Simulation summary

Zn₂PdRu [Pmm2] was studied in PET-MAD-S 1.6 (machine-learned potential), where its ΔEf equals -0.14 eV per atom.

Within rev-vdW-DF2, TiPbCl₆ [R3] (+2% biaxial strain in the (0001) plane) is found to have an energy difference ΔE with respect to the unstrained lattice of 2.396 meV/atom and a mean biaxial stress (tension positive) of 0.690 GPa.

CaSe₂ [I4/mmm] (+3% uniaxial strain along [001], other dimensions held) was studied in PBE+D3(BJ) (remark: without LO-TO splitting), where its highest optical phonon frequency at Γ equals 249 cm-1.

Ba2GeMoO6 [P4/mmm] was studied in MACE-MPA-0 (machine-learned potential) (remark: without LO-TO splitting), where its highest optical phonon frequency at Γ equals 496 cm-1.

A two-dimensional crystal of BiLiCl₄ (-1.5% biaxial strain in its plane) was studied in HSE06@PBE, where its ionization energy equals 8.19 eV.

TiNbSe₃Te [P3m1] (-1.5% biaxial strain in the (0001) plane) was studied in LDA, where its density of states within about 0.2 eV of the Fermi energy equals 0.806 states/eV per atom.

Within PBEsol, SbAlN₂ [Pmc2₁] is found to have a density of 4.568 g cm⁻³, a nearest-neighbor distance averaged over all atoms of 1.911 Å, a unit cell dimension a of 3.233 Å, a b of 7.895 Å, a c-axis lattice parameter of 5.035 Å and an average Sb-site bond length (4 nearest neighbors) of 2.371 Å.

Within HSE06@PBE, NbBiLi₂O₆ [R3̄] (+1% biaxial strain in the (0001) plane, other dimensions held) is found to have a theoretical smallest valence-to-conduction band gap at the same k-point of 2.837 eV.

Within r2SCAN, GaSrGeH [P3m1] (-2% biaxial strain in the (10-10) plane) (remark: without LO-TO splitting) is found to have a highest optical phonon frequency at Γ of 1218 cm-1.

Within PET-OMat-S (machine-learned potential), RhCo₂ [P3̄m1] is found to have a polycrystalline shear modulus in the Voigt-Reuss-Hill approximation of 105.1 GPa, a modulus of elasticity (Hill average) of 266.0 GPa, an elastic stiffness c11 of 361.2 GPa, an elastic stiffness c12 of 114.9 GPa, an elastic stiffness c13 of 93.35 GPa and an elastic stiffness c33 of 375.4 GPa.

Within PBEsol, silica [C2/c] (-0.8% uniaxial strain along [001]) is found to have a maximum distance from Si to its first-shell neighbors of 1.622 Å.

Within r2SCAN+D3(BJ), In₈TeSSe₆ [Cm] (-0.8% biaxial strain in the (100) plane) is found to have a theoretical smallest valence-to-conduction band gap at the same k-point of 0.996 eV.

Within Stillinger-Weber (force field), Cd₂SSe [P4̄m2] (+2.4% shear strain between [100] and [001]) is found to have a lowest optical phonon frequency at Γ (imaginary shown as negative) of 118.0 cm-1.

InAlO3 [Imma] was studied in PBE, where its atomic volume equals 10.3 Å^3/atom.

Within r2SCAN+D3(BJ)-ATM, InBNP [P3m1] (remark: doubtful: so small a gap may close between the k-points) is found to have a theoretical energy band gap of 0.08 eV.

OsBC [P-6m2] was studied in PBE, where its density equals 12.48 g cm⁻³, its nearest-neighbor distance averaged over all atoms equals 1.946 Å, its unit cell dimension a equals 2.709 Å, its c-axis lattice parameter equals 4.459 Å and its average Os-site bond length (12 nearest neighbors) equals 2.716 Å.